Simulation summary

cubic Si₄GeC₃ in P4̄3m, ε_[111] = +1%, uniaxial by PW91 (remark: doubtful) -> near-Fermi-level density of states (DOS, window half-width ≈ 0.2 eV) 0.103 states/eV per atom
HfNiSi2 in Pmma by BLYP -> near-Fermi-level density of states (DOS, window half-width ≈ 0.2 eV) 0.435 states/eV per atom
tetragonal tungsten tantalum oxide WTaO₄ in I4̄m2, at 12 GPa, initial structure F₂₂₂ by r2SCAN -> near-Fermi-level density of states (DOS, window half-width ≈ 0.2 eV) 0.195 states/eV per atom
CsCl-type LuAu by LDA -> near-Fermi-level density of states (DOS, window half-width ≈ 0.2 eV) 0.480 states/eV per atom, mean Fermi velocity ⟨vF⟩ 7.032 10⁵ m/s
orthorhombic Zr₃CN₂ in Immm by PBE -> near-Fermi-level density of states (DOS, window half-width ≈ 0.2 eV) 0.293 states/eV per atom, direction-averaged Drude plasma frequency 6.682 eV, direction-averaged ρλ 9.584 10⁻¹⁶ Ω m²
trigonal InBP₂ in P3̄m1 by r2SCAN+rVV10 -> near-Fermi-level density of states (DOS, window half-width ≈ 0.2 eV) 0.338 states/eV per atom
hexagonal Mn-Pt-Ga compound MnPtGa in P6₃/mmc, -1.6% (0001) biaxial strain by optB86b-vdW -> near-Fermi-level density of states (DOS, window half-width ≈ 0.2 eV) 0.622 states/eV per atom, DOS spin polarization near EF -34.37 %, maximum spin magnetic moment on a single atom 3.275 μB, strain energy 9.134 meV per atom, mean in-plane stress σ∥ (positive = tensile) -6.208 GPa
orthorhombic ordered Sn₁.₅Ge₂.₅C in Imm2, -3% (001) biaxial strain by PBE (remark: doubtful: the k-mesh, or the interpolation on it, may be too coarse) -> near-Fermi-level density of states (DOS, window half-width ≈ 0.2 eV) 0.201 states/eV per atom
trigonal hafnium zirconium titanium nitride HfZrTiN₃ in P3m1 by LDA -> near-Fermi-level density of states (DOS, window half-width ≈ 0.2 eV) 0.353 states/eV per atom
WMoN2 in Imm2, -0.8% biaxial strain in the (010) plane by r2SCAN -> near-Fermi-level density of states (DOS, window half-width ≈ 0.2 eV) 0.418 states/eV per atom, strain energy 2.627 meV per atom, mean in-plane stress σ∥ (positive = tensile) -4.826 GPa
rhombohedral ordered Si₀.₅Ge₀.₂₅Sn₀.₂₅ in R3m, shear strain of +1.5% between the [112̄0] and [0001] directions by PBEsol -> near-Fermi-level density of states (DOS, window half-width ≈ 0.2 eV) 0.070 states/eV per atom, strain energy 0.624 meV per atom, shear stress τ 0.563 GPa
Bi2O2Te in I4/mmm by PBEsol -> near-Fermi-level density of states (DOS, window half-width ≈ 0.2 eV) 0.046 states/eV per atom